{"formula": "Ni2Cu2Al3", "sg": "R3m", "xc": "AM05", "density of states within about 0.2 eV of the Fermi level [states/eV per atom]": 0.540}
{"formula": "Mg3IrGa3Ge2", "sg": "P-62m", "case": "(10-10) surface, 5.9 Å film", "xc": "PBEsol", "density of states within about 0.2 eV of the Fermi level [states/eV per atom]": 0.522}